First-principles data

At the PET-OMat-S (machine-learned potential) level, AgNaIn2Se4 (space group I-42m) (remark: without LO-TO splitting) shows a highest-frequency Γ mode without LO–TO splitting of 204 cm⁻¹.